Simulation summary

According to DFT (r2SCAN), MnFe6PtN2 (space group P4/mmm) has an E_f of -0.2 eV atom⁻¹.